(100) Ga1 Ir2 Si1 Y1 surface (P4/nmm, No. 129), 6.1 Å thick layer; GGA-PBEsol; density of states within about 0.2 eV of the Fermi level: 0.484 states/eV per atom
(10-10) Pt7 Rh2 surface (P-31m, No. 162), 16.5 Å thick layer; GGA-PBEsol; calculated band gap: 0.00 eV
Pd2 Pt9 Ti1 (P4/mmm, No. 123), Ni_Pd, sublattice concentration 1/4; r²SCAN+rVV10; density of states within about 0.4 eV of the Fermi level: 1.030 states/eV per atom; spin polarisation near the Fermi level: -9.73 %; net spin moment of the cell: 1.805 μB; largest spin moment on one atom: 1.035 μB
(010) C1 Na1 surface (Immm, No. 71), 16.2 Å thick layer; HSE12; ionization potential: 6.35 eV
ordered Zr6IrTe1.5Se0.5 (P-6, No. 174); PET-OMat-S (machine-learned potential); volume: 21.5 Å³ per atom
(010) Hf1 Pt1 Si2 surface (Pmn2_1, No. 31), 11.4 Å thick layer; r²SCAN+rVV10 (remark: doubtful); density of states within about 0.2 eV of the Fermi level: 0.293 states/eV per atom
(111) Ir3 Mn1 surface (Pm-3m, No. 221), 8.7 Å thick layer; vdW-DF-cx (remark: doubtful: it includes the strain energy of another functional's geometry); surface energy: 3.26 J/m²
(100) N3 Ti4 surface (I4/mmm, No. 139), 4.2 Å thick layer; r²SCAN; density of states within about 0.2 eV of the Fermi level: 0.535 states/eV per atom
ordered BeZnTe1.5S0.5 (Cm, No. 8); BEEF-vdW; mean electron mass: 0.35 electron masses
YMoN3 (P21/m), (010) surface, 3.6 Å film; HISS; calculated band gap: 2.98 eV
Al1 Pt3 (P4/mbm, No. 127), Fe_Al, sublattice concentration 1/8; r²SCAN+rVV10 (remark: doubtful: it includes the strain energy of another functional's geometry); substitution energy: 1.96 eV
Au2 Cu3 Pd3 (Cmmm, No. 65); GGA-PBEsol (remark: doubtful: the cell and its end members may not have kept one structure); energy of mixing from Pd3Cu5 and Pd3Au5 in the Cmmm structure: -16.84 meV/atom
Sc2NiAs (Amm2), (010) surface, 7.3 Å film; DFT-LDA; work function: 3.82 eV
In2 Ni1 Pd1 (Fm-3m, No. 225), V_Ni×, 32-atom host supercell, chemical potentials taken from the elemental phases; GGA-PBEsol; defect formation energy: -0.03 eV
Se2 Sn1 Ta1 (P6_3/mmc, No. 194), V_Ta×, supercell size: 32 atoms; r²SCAN; density of states within about 0.4 eV of the Fermi level: 0.412 states/eV per atom
ordered Hf0.25Ti0.75O2 (Cm, No. 8); HSE; calculated widest gap near the Fermi level: 3.896 eV; calculated gap between filled and empty levels: 3.896 eV
Ca1 P2 Ru2 (I4/mmm, No. 139); r²SCAN+rVV10; density of states within about 0.4 eV of the Fermi level: 0.288 states/eV per atom
Mg1 Rh1 Zn1 (Pm, No. 6); optPBE-vdW; density of states within about 0.4 eV of the Fermi level: 0.271 states/eV per atom
NbWTe4 (P-3m1), neutral W vacancy, 48-atom cell; rVV10 (remark: doubtful: the cells may differ in a second way, such as a distortion that only some of them made, so their differences needn't come from the stated change); density of states within about 0.4 eV of the Fermi level: 0.644 states/eV per atom
(10-11) AlB2-type TiB2 surface (P6/mmm, No. 191), 8.1 Å thick layer; DFT-LDA; work function: 4.90 eV [measured: TiB2 (P6/mmm): work function 3.95 eV (Richardson constant A = 35 A/cm2/K2, thermionic emission)]
(11-20) La1 O6 Ru1 Sb1 surface (P312, No. 149), 5.3 Å thick layer; HSE; mean distance to the nearest neighbour: 1.884 Å; distance between the film's outermost nuclei: 4.665 Å; shortest distance between two atoms: 1.716 Å
Hf5TiN5 (C2/m), (100) surface, 4.7 Å film; r²SCAN; mean distance to the nearest neighbour: 2.138 Å; distance between the film's outermost nuclei: 3.242 Å; shortest distance between two atoms: 2.103 Å
As1 N1 Sr2 Zn1 (P2_1/m, No. 11); HSE; calculated smallest direct gap: 1.534 eV
ferroelectric LiNbO3 (R3c, No. 161), Sn_Li, sublattice concentration 1/8; HSE (remark: doubtful: it includes the strain energy of another functional's geometry); substitution energy: 5.44 eV
Co3 Fe2 Ga1 (P-3m1, No. 164); GGA-PBEsol; volume: 11.1 Å³ per atom
Sr3Pd4Sn7 (P-1), Au substituting for Pd (5-fold site), 1 in 8; WC (remark: doubtful: it includes the strain energy of another functional's geometry); substitution energy: 0.49 eV
Mo1 Nb1 Rh1 Ta1 (F-43m, No. 216), Ag_Rh, sublattice concentration 1/8; GGA-PBEsol; substitution energy: 1.89 eV
Rh3CoGa4 (P4/mmm); GGA-PBEsol; elastic constant C13: 156.9 GPa; elastic constant C33: 309.6 GPa; elastic constant C44: 90.29 GPa; largest spin moment on one atom: 0.432 μB; Poisson's ratio (Hill average): 0.326; longitudinal speed of sound in a polycrystal: 5.509 km/s
In3 Zr1 (I4/mmm, No. 139), H_i×, supercell size: 36 atoms; HSE; density of states within about 0.4 eV of the Fermi level: 0.273 states/eV per atom
Mg1 O3 Zn2 (C222_1, No. 20); r²SCAN; lattice constant a: 4.536 Å; lattice constant b: 13.68 Å; lattice constant c: 4.562 Å
As1 Ba2 Ge2 Se7 Sr2 (P1, No. 1), widely separated impurity pair; LAK; calculated widest gap near the Fermi level: 0.560 eV; calculated gap between filled and empty levels: 0.560 eV
(0001) Au2 Bi3 surface (P6_3/mmc, No. 194), 20.0 Å thick layer; HSE (remark: doubtful: it includes the strain energy of another functional's geometry); surface energy: 0.51 J/m²